First-principles data

formula & symmetry & case & method & remark & result \\
\hline
monoclinic hafnia & - & Nb_Hf-O_i pair, charge 0, spin 1/2, about C1 symmetry, nucleus: Nb with 7 O at 1.93 to 2.33 Å, part of the defect, 3.66 Å from the atom with the most spin & PBEsol on HSE06 geometries & this charge is never the stable one & net spin on the atom (in its Voronoi cell) 0.000 electrons \\
3C-silicon carbide & F-43m, no. 216 & Mg_Si, 3C polytype, charge -1, spin 1/2, about C3v symmetry, nucleus: Si with 4 C at 1.88 to 1.89 Å, 4.59 Å from the atom with the most spin, mean of 3 alike & HSE06 & - & net spin on the atom (in its Voronoi cell) 0.006 electrons; net p spin on the atom (in its PAW sphere) 0.003 electrons; net d spin on the atom (in its PAW sphere) 0.001 electrons \\